Calculated properties

SrY2Si3O10 (P-1, No. 2) (T/K = 600) was studied in DFT (r2SCAN), where its lattice thermal conductivity equals 1.8 W/(m K), its isotopically pure lattice thermal conductivity equals 1.9 W/(m K), its lattice thermal conductivity in 100 nm grains equals 1.7 W/(m K), its lattice thermal diffusivity equals 0.65 mm²/s, its isochoric heat capacity equals 2.85 MJ/(m³ K) and its heat capacity weighted anharmonic linewidth percent of frequency equals 3.9.